Simulation summary

monoclinic AsCd2Sb3Sn2 in No. 5 (-1.5% uniaxial deformation along [100]) was studied in HSE, where its mean atomic volume equals 32.8 Å³ per atom.

orthorhombic La3SbTe2 in No. 71 was studied in HSE, where its mean atomic volume equals 34.1 Å³ per atom.

monoclinic Lu6N3OS2 in No. 12 was studied in r²SCAN, where its mean atomic volume equals 15.1 Å³ per atom.

Within SCAN+rVV10, hexagonal Al3AuHf3Si2 in No. 189 is found to have a mean atomic volume of 16.5 Å³ per atom.

Within GGA-PBEsol, orthorhombic Au6Ca2LiMg3 in No. 65 (remark: doubtful: it relaxed to a cell whose proportions differ from the given one's by over 8%) is found to have a mean atomic volume of 19.0 Å³ per atom.

tetragonal AlC2Zr in No. 123 was studied in r2SCAN-L, where its mean atomic volume equals 11.7 Å³ per atom.

Within PET-OMat-S (machine-learned potential), tetragonal GaRh2Ti in No. 139 is found to have a mean atomic volume of 14.4 Å³ per atom.

Within GGA-PBEsol, Ti4ZnInO2 in P-6m2 (-2.4% biaxial strain in the (10-10) plane) is found to have a mean atomic volume of 13.0 Å³ per atom.